Calculated properties

| Crystal | Space group | Method | Remark | Calculated bandgap energy [eV] |
|---|---|---|---|---|
| B2TeF6 | P3121 | r2SCAN+rVV10 | - | 2.09 |
| La2Ta2O7Cl2 | P4_2/m, no. 84 | HSE06 | - | 4.34 |
| Ho2OCl3 | C2/m, no. 12 | r2SCAN+rVV10 | 4f levels left out | 1.43 |
| SbO(AsO4) | P2_1/c, no. 14 | HSE06 | - | 3.58 |
| Ca7PbCu8O16 | P4/mmm, no. 123 | HSE06 | - | 1.99 |
| ordered WSe0.5S1.5 | Cmce, no. 64 | HSE06 | - | 1.72 |
| Cd4O(PO4)2 | P2_1/c, no. 14 | HSE06 | - | 3.23 |
| Li8Ag32IF39 | P4, no. 75 | r2SCAN | - | 0.72 |
| KCuS | Pnma, no. 62 | r2SCAN+rVV10 | - | 1.87 |
| scheelite-type hafnium germanate | - | r2SCAN | - | 5.00 |
| Yb2Mo3O12 | P-42_1m, no. 113 | HSE06 | - | 4.60 |
| K2CdO2 | C2/c, no. 15 | G0W0 with spin-orbit coupling | - | 3.21 |
| SrSiP2 | C2/c | HSE06 | - | 1.57 |
| ordered Hg0.125Zn0.875Te | F-43m, no. 216 | HSE06 | - | 1.84 |
| ordered Hf0.25Ti0.75Si | Pm, no. 6 | r2SCAN | - | 0.00 |
| SrCe2O4 | Fd-3m, no. 227 | r2SCAN | - | 0.51 |
| SrBiTiO3F3 | Pc, no. 7 | G0W0 with spin-orbit coupling | - | 4.98 |
| Al8CO4N4 | P3, no. 143 | HSE06 | - | 4.58 |
| CsMgScSe2S | Cmcm, no. 63 | HSE06 | - | 2.92 |
| Cu3ZnInSnO6 | P2_1, no. 4 | HSE06 | - | 1.66 |
| Na3V5O14 | P31m, no. 157 | HSE06 | - | 3.64 |
| Sr3Co8Si4 | I4/mmm | r2SCAN | - | 0.00 |
| Na3CdOF3 | P4/mmm, no. 123 | r2SCAN+rVV10 | - | 1.25 |
| GdAg7Mn7InF48 | P1 | r2SCAN+U | - | 0.69 |